DFT results

[HSE06 on r2SCAN+rVV10 geometries] unsupported 3-cation-layer (001) slab cleaved from ferroelectric o-ZrO2 (Pca21), polar axis c, with 1 × (OH⁻ added on the positive face and H⁺ added on the negative face) per 27 Å² cell (remark: not checked against measurements): surface formation energy (mean of both faces, relative to the crystal and free H2O at 0 K) = 1.16 J m-2, ΔE vs. bulk m-phase (P21/c) and free H2O at 0 K = 705.2 meV per cation, bulk energy difference ΔE, parent phase minus monoclinic (P21/c) phase = 62.7 meV per cation
[PBEsol on r2SCAN+rVV10 geometries] free-standing Hf0.5Zr0.5O2 slab (parent phase: monoclinic P21/c, orientation: (001), cation layers: 6), Hf and Zr in alternate planes, with 1 × (O replaced by 2 Cl) on each face per 27 Å² cell (remark: not checked against measurements): surface formation energy (mean of both faces, relative to the crystal and free HCl and H2O at 0 K) = 0.66 J m-2, formation energy relative to bulk monoclinic P21/c and gas-phase HCl and H2O at 0 K = 183.9 meV per cation, bulk energy difference ΔE, parent phase minus monoclinic (P21/c) phase = 0.1 meV per cation, total-energy change per oxygen atom of the bare film replaced by 2 Cl, with uptake of HCl and release of H2O (exothermic if negative) = -1.586 eV, abs(E_vac(top face) − E_vac(bottom face)) = 0.37 eV